Simulation summary

Calculations on Co3(P2O7)2 in P-1 with r²SCAN+U yield an atomic volume of 13 Å³/atom.

With DFT (r2SCAN), we obtain for ZnTi(SO4)3 in R3c an effective mass of electrons in the (001) plane of 5.2 m0 and a m_e* along c of 4.7 m0.

With DFT (r2SCAN), we obtain for Ag7S5 in C2/m an atomic volume of 19 Å³/atom.

With r²SCAN+U, we obtain for Mn2AlO4 in Pnma a m_e* (DOS) of 1.9 m0, a N_c at 300 K of 6.7e+19 cm^-3, an energy of the next same-spin conduction band above the lowest conduction band of 0.55 eV, a hole effective mass m_h* of 3.5 m0, a m_h* (DOS) of 7.0 m0 and a valence-band effective DOS at 300 K of 4.6e+20 cm^-3.

With DFT (r2SCAN), we obtain for BaNb2F11 in Ibam a DOS at E_F of 0.091 per eV per atom.

Calculations on Ra2PoSe2 in I4/mmm with r²SCAN shifted to the HSE06 gap + spin-orbit coupling yield an ordinary refractive index at 589 nm of 2.58 and a refractive index along the c axis at 589 nm of 3.51.

Calculations on BaYCu2O5 in P4/mmm with hybrid DFT (HSE06) yield a theoretical smallest direct band-gap energy E_g,dir of 1.50 eV.

With DFT (r2SCAN), we obtain for Nb2CoIrGe2 in Pm an energy above the convex hull of 28 meV atom⁻¹, an E_coh of 6.00 eV atom⁻¹, a mass density of 9.72 g cm⁻³ and a ΔE_f with SOC of -0.591 eV atom⁻¹.

Calculations on YRh3Si7 in R-3c with DFT (r2SCAN) yield an ε_2^inter(3 eV) of 23 and an ε_2^inter(5 eV) of 16.

Calculations on LuNb6Cl18 in R-3 with r²SCAN+rVV10 yield an effective mass of electrons in the (001) plane of 43 m0 and a m_e* along c of 13 m0.

With DFT (r2SCAN), we obtain for Sr8Mg in I4/mmm a B_0 of 13 GPa.

Calculations on La3Au4In4 in Immm with DFT (r2SCAN) yield an electron occupation of the 5s subshell per indium atom of 1.2, an In 5s-band center vs. E_F (occupied states) of -5.85 eV, an electron occupation of the 5p subshell per indium atom of 2.2 and an In 5p-band center vs. E_F (occupied states) of -2.91 eV.

With r²SCAN+U, we obtain for Na2LiCeBr6 in P21/c a magnetic moment at the Ce site of 1.01 Bohr magnetons.

With DFT (r2SCAN), we obtain for ScSe in P-6m2 a shortest Sc–Se bond length of 2.77 Å.

Calculations on Zr2Ti3Rh in R-3m with DFT (r2SCAN) yield a DOS at E_F of 1.13 per eV per atom.

With r²SCAN+rVV10, we obtain for RuI3Cl in Cmcm a Ru spin moment magnitude (with SOC) of 1.05 Bohr magnetons.

With r²SCAN + spin-orbit coupling, we obtain for Mn3Pd4Sn in I4/mmm an anisotropy constant K of -0.54 MJ/m³, a magnetic anisotropy ΔE of -0.14 meV per magnetic atom and a magnetization due to electron spin of 0.43 T.

Calculations on Mn(CO3)2 in P21/c with r²SCAN+U yield an electron effective mass m* of 3.30 m0.

With DFT (r2SCAN), we obtain for TiFeRhSi in F-43m a shortest Fe–Si bond length of 2.55 Å, a shortest Ti–Fe bond length of 2.55 Å and a shortest Ti–Rh bond length of 2.55 Å.

Calculations on Rb2MgCdAs2 in P-4m2 with r²SCAN+rVV10 yield a shortest Cd–As bond length of 2.76 Å, a shortest Mg–As bond length of 2.76 Å and a shortest Rb–As bond length of 3.51 Å.

Calculations on Zn4B2O7 in C2 with r²SCAN + spin-orbit coupling yield a spin splitting ΔE_VB of 0.00 meV and a CB spin splitting of 0.00 meV.

Calculations on Sc5Sn3As in P6_3/mcm with DFT (r2SCAN) yield a DOS at E_F of 0.33 per eV per atom.

With DFT (r2SCAN), we obtain for Chevrel-phase MgMo3Se4 in P-1 an electron occupation of the 4d subshell per molybdenum atom of 5.2, a band center ε_4d − E_VBM of occupied Mo states of -2.44 eV, an electron occupation of the 4p subshell per selenium atom of 4.6 and a band center ε_4p − E_VBM of occupied Se states of -3.52 eV.

With hybrid DFT (HSE06), we obtain for SrMg2Al2N4 in Cm a theoretical smallest direct band-gap energy E_g,dir of 3.81 eV and a theoretical band gap with SOC of 3.67 eV.

Calculations on NdGdS3 in Cmcm with DFT (r2SCAN) yield a m_e* (DOS) of 0.34 m0, a N_c at 300 K of 5e+18 cm^-3, an energy of the next same-spin conduction band above the lowest conduction band of 0.76 eV, an E_CBM(opposite spin) − E_CBM of 0.28 eV, a hole effective mass m_h* of 0.71 m0 and a m_h* (DOS) of 0.53 m0.

Calculations on NaSCN·2H2O in P-1 with r²SCAN+rVV10 yield a m_h* (DOS) of 7.0 m0, a valence-band effective DOS at 300 K of 4.6e+20 cm^-3 and a VB1–VB2 splitting of 0.08 eV.

With r²SCAN+rVV10, we obtain for C16H22N2 in P-1 a mean Bader charge on carbon atoms of 0.07 e, a mean Bader charge on hydrogen atoms of 0.07 e and a mean Bader charge on nitrogen atoms of -1.25 e.

With DFT (r2SCAN), we obtain for Ti4NbN5 in C2/m an electron occupation of the 3d subshell per titanium atom of 2.5, a Ti 3d-band center vs. E_F (occupied states) of -4.10 eV, an electron occupation of the 4d subshell per niobium atom of 3.5, a Nb 4d-band center vs. E_F (occupied states) of -4.38 eV, an electron occupation of the 2p subshell per nitrogen atom of 4.2 and a N 2p-band center vs. E_F (occupied states) of -5.70 eV.

Calculations on Cu6InAl6 in Immm with DFT (r2SCAN) yield a reflectance at 450 nm of 74 %, a reflectance at 550 nm of 73 %, a reflectance at 633 nm of 71 % and a reflectance at 650 nm of 71 %.

Calculations on Hg3CdS4 in Pmn2_1 with r²SCAN+rVV10 yield a B/G of 4.46, a longitudinal elastic wave velocity (v_l) of 3.42 km/s, a S-wave velocity V_S of 1.42 km/s, an average speed of sound of 1.61 km/s, a Debye temperature T_D of 163 K and a theoretical minimum κ_L of 0.40 W/(m K).

Calculations on Pt6CuZn10 in P-31m with DFT (r2SCAN) yield a Pt 5d projected DOS at the Fermi level (states/eV per Pt atom) of 0.21, a Cu 3d projected DOS at the Fermi level (states/eV per Cu atom) of 0.12 and a Zn 3d projected DOS at the Fermi level (states/eV per Zn atom) of 0.009.

Calculations on PdPt2Ge4 in C2/m with DFT (r2SCAN) yield an electron occupation of the 4d subshell per palladium atom of 9.2, a Pd 4d-band center vs. E_F (occupied states) of -4.03 eV, an electron occupation of the 5d subshell per platinum atom of 8.9, a Pt 5d-band center vs. E_F (occupied states) of -4.30 eV, an electron occupation of the 4s subshell per germanium atom of 1.5 and a Ge 4s-band center vs. E_F (occupied states) of -8.84 eV.